Simulation summary

In₄Se₃S₂ (space group C2/m, monoclinic)
functional: r2SCAN
energy of formation: -0.64 eV per atom

intermetallic BaZnAl₃ (space group I4̄m2, tetragonal)
functional: r2SCAN
energy of formation: -0.26 eV per atom

PbSi2Ge3 (space group P3m1)
functional: LAK
energy of formation: 0.23 eV per atom

Ru2GeZn (space group P4/mmm)
functional: PET-OMat-S (machine-learned potential)
energy of formation: -0.09 eV per atom

SrCuAgPbSSe₃ (space group P1, triclinic)
functional: MACE-MPA-0 (machine-learned potential)
energy of formation: -0.60 eV per atom

AuIn2 (space group R-3m)
functional: LDA
remark: doubtful: it includes the strain energy of another functional's geometry
energy of formation: -0.03 eV per atom
experiment: AuIn2 (Fm-3m): formation enthalpy -0.26 eV/atom (298.15 K)

ordered Sr₂MgSb₁.₅As₀.₅ (space group Cm, monoclinic)
functional: PET-OMat-S (machine-learned potential)
energy of formation: -0.95 eV per atom

ordered In₀.₄Ga₀.₆As₀.₈Sb₀.₂ (space group Cm, monoclinic)
functional: PBEsol
energy of formation: -0.21 eV per atom